According to r2SCAN+rVV10, a rearranged form of amorphous Si3N4 with F and NH, after replacing 2.6 N per nm² by 3 F each (1.16 nm² cell) (remark: a rebuilt layer, which a real surface needn't reach; from a provisional projection; one patch of a glass that a learned potential made) has a mean ICOHP per F-Si bond, added F with 1 Si neighbors of -8.96 eV and an avg. F-Si bond order from ICOBI, added F on 1 Si of 0.67.

At the r2SCAN+rVV10 level, hydroxylated α-quartz SiO<sub>2</sub>(0001) with 9.7 geminal silanols per nm², after adsorption of 0.7 HF per nm² (1.44 nm^2 surface supercell) (remark: from a provisional projection) shows a mean ICOHP per F-Si bond, added F with 1 Si neighbors of -8.98 eV and an avg. F-Si bond order from ICOBI, added F on 1 Si of 0.66.

According to r2SCAN+rVV10, Si<sub>0.5</sub>Ge<sub>0.5</sub>(100)-(2×1), one H on each dimer atom, with 0.8 H nm⁻² subsequently substituted by F (1.23 nm^2 surface supercell) (remark: from a provisional projection; one random arrangement of the alloy) has a mean ICOHP per F-Si bond, added F with 1 Si neighbors of -7.96 eV and an avg. F-Si bond order from ICOBI, added F on 1 Si of 0.65.

According to r2SCAN+rVV10, Si(110):H (one H per top Si atom) after 2.4 nm⁻² of the H is displaced by F (1.25 nm^2 surface supercell) (remark: from a provisional projection) has a mean ICOHP per F-Si bond, added F with 1 Si neighbors of -7.87 eV and an avg. F-Si bond order from ICOBI, added F on 1 Si of 0.64.

According to r2SCAN+rVV10, initially bare CoSi2(111), ending in a Si-Co-Si trilayer, after adsorbing 0.9 F per nm² (1.10 nm^2 surface supercell) (remark: from a provisional projection) has a mean ICOHP per F-Si bond, added F with 1 Si neighbors of -7.89 eV and an avg. F-Si bond order from ICOBI, added F on 1 Si of 0.63.